Crystal	Space group	System	Method	Remark	Electrical resistivity in the T → 0 limit [micro-ohm cm]	Specific residual resistivity of the defects ρ0/c [μΩ cm per % of sites]
Ta2N (ditantalum nitride)	P-3m1, no. 164	random substitution of nitrogen by chlorine, 12.1 per 100 lattice sites, or 36% of the N sites, atoms at rest, averaged over directions	r2SCAN + Kubo-Greenwood on PBEsol geometries	not checked against measurements; the lattice partly rebuilt itself on relaxing; a cell changed shape, which a film might not allow; not fully relaxed	169	14
Ni2Si (dinickel silicide)	Pnma, no. 62	random substitution of silicon by nickel, 3.1 per 100 lattice sites, or 9% of the Si sites, atoms at rest, averaged over directions	r2SCAN + Kubo-Greenwood on PBEsol geometries	not checked against measurements	61.4	20
TaSi2 (tantalum disilicide)	P6_222, no. 180	randomly distributed O interstitials, 12.2 per 100 lattice sites, atoms at rest, averaged over directions	LDA + Kubo-Greenwood on PBEsol geometries	not checked against measurements; the interstitials may not be on their most stable site; another site could change it twofold or more	257	21
RhAl	Pm-3m	randomly placed Al vacancies, 2.8 per 100 lattice sites, or 6% of the Al sites, atoms at rest, averaged over directions	PBEsol + Kubo-Greenwood	not checked against measurements; the extrapolation to zero broadening is over 20% unsure	11.7	4.1